Simulation summary

Compound  Symmetry  Method  Remark  Result
monoclinic PbGd2Si2S8  #9  DFT (r2SCAN)  -  ⟨V_Bader⟩(Pb) 25.3 Å^3; ⟨V_Bader⟩(Gd) 17.2 Å^3; ⟨V_Bader⟩(Si) 5.3 Å^3; ⟨V_Bader⟩(S) 29.0 Å^3
rhombohedral Ca2Mg7  #166  DFT (r2SCAN)  metallic, and in good metals electrons carry most of the heat  Pugh's ductility index (B/G) 1.35; compressional wave velocity 6.17 km/s; transverse sound velocity 3.77 km/s; mean acoustic wave velocity 4.16 km/s; θ_D 412 K; minimum lattice thermal conductivity 0.84 W m-1 K-1
monoclinic K2LiNpS4  #10  DFT (r2SCAN)  -  m_e* 9.80 m0
monoclinic Ta2Ga3Al4  #12  DFT (r2SCAN)  -  interband ε_2 at 0.5 eV 34; interband ε_2 at 0.75 eV 30; interband ε_2 at 1 eV 19; interband ε_2 at 1.25 eV 16; interband ε_2 at 1.5 eV 22; interband ε_2 at 2 eV 28